Calculated properties

With r²SCAN+rVV10, we obtain for fluorinated α-Al2O3(0001), with 15.3 bridging F per nm², after adsorbing 2.9 HF per nm² (1.37 nm² cell) (remark: a rebuilt layer, which a real surface needn't reach; from a provisional projection) an average ICOHP of the intact O–Al back bonds after modification for a lifted surface O atom bonded to 2 added H of -4.07 eV.